Simulation summary

r²SCAN on r²SCAN+rVV10 geometries predicts that a C atom (bonded to N and 2 C; C-N 1.38 Å, C-C 1.40 Å) of intact adsorbed benzotriazole on dried amorphous SiO2, with strained, exposed Si and 1.4 free OH per nm² (coverage 0.69 per nm²) (remark: one small patch, and a learned potential made the glass; the surface is metastable, as it has a lower form) has a Q<sub>Bader</sub> of C (ground state) of 0.26 e, a Bader charge on core-ionised C, counting the hole's positive charge of -0.80 e and a Bader electrons gained by the adsorbate upon core-hole creation (overestimates the charge transfer) of 0.11.